Calculated properties

| Compound | Case | Method | Remark | net areal density of Ru atoms added per cycle at 100 °C [atoms/nm²] |
|---|---|---|---|---|
| thermal Ru ALD on Ru(0001) using CpRu(CO)2Me and O2 | doses: 10 Pa for 2 s then 100 Pa for 10 s, with 5 s purges | a mean-field microkinetic model on rev-vdW-DF2 (worse than guessing on published processes) | this model missed its lab check; the model has no sink for the precursor's carbon, so any that stays limits growth; no growth of Ru, with solid RuO2 favoured; that may be false, as this functional puts deposition too far uphill | 0.00 |